formula & symmetry & experiment & method & result \\
\hline
NaInF4 & I41/amd & - & r²SCAN & density 4.95 g/cc; ΔE vs. competing phases 6 meV atom⁻¹; cohesive energy 4.05 eV/atom \\
monoclinic Sb2O3 & C2/m, No. 12 & Sb2O3 (phase not stated): cohesive energy 4.0547 eV per atom (0 K); Sb2O3 (valentinite, Pccn): density 5.76 g/cm³ (printed as specific gravity) & PBE & density 4.60 g/cc; ΔE vs. competing phases 19 meV atom⁻¹; cohesive energy 4.22 eV/atom \\
orthorhombic RuOF & Pmn21, No. 31 & - & r²SCAN & density 6.57 g/cc; ΔE vs. competing phases 69 meV atom⁻¹; cohesive energy 4.73 eV/atom \\
orthorhombic K2RuO4 & Pnma, No. 62 & - & r²SCAN & density 3.22 g/cc; ΔE vs. competing phases 33 meV atom⁻¹; cohesive energy 4.24 eV/atom \\
orthorhombic NbOF3 & Cmcm, No. 63 & - & r²SCAN+rVV10 & density 4.30 g/cc; ΔE vs. competing phases -42 meV atom⁻¹; cohesive energy 5.75 eV/atom \\
RbK4Cl5 & C2/m & - & r²SCAN+rVV10 & density 2.23 g/cc; ΔE vs. competing phases 4 meV atom⁻¹; cohesive energy 3.39 eV/atom \\
MnCoNiGe & F-43m & - & r²SCAN & density 8.43 g/cc; cohesive energy 4.41 eV/atom; DOS at the Fermi level 0.25 per eV per atom \\
trigonal BaBi2O6 & P-31m, No. 162 & - & r²SCAN & density 6.87 g/cc; ΔE vs. competing phases -10 meV atom⁻¹; cohesive energy 4.12 eV/atom \\
rhombohedral Ba3Cr2O8 & R-3m, No. 166 & density 5.25 g/cm³ (hexagonal, 298 K) & r²SCAN & density 5.25 g/cc; ΔE vs. competing phases -35 meV atom⁻¹; cohesive energy 5.48 eV/atom \\
beta-Li3N & P63/mmc & Li3N (phase not stated): density 1.27 g/cm³ (hexagonal) & r²SCAN & density 1.72 g/cc; cohesive energy 2.82 eV/atom \\
cubic Cs3PS4 & I-43m, No. 217 & - & r²SCAN+rVV10 & density 3.34 g/cc; ΔE vs. competing phases 94 meV atom⁻¹; cohesive energy 3.43 eV/atom \\
tetragonal LiTl2VO4 & I-4, No. 82 & - & r²SCAN & density 6.94 g/cc; ΔE vs. competing phases 46 meV atom⁻¹; cohesive energy 4.65 eV/atom \\